DFT results

Tl4TeIF (space group P21/m) / r2SCAN+rVV10 / main component V_zz of the EFG tensor at F: -1.83 ×10²¹ V/m² / asymmetry parameter η of the F EFG tensor: 0.27